Calculations on CaAg2Cu4 [I4/mmm] with r2SCAN meta-GGA yield a mean atomic volume of 16 Å3/atom.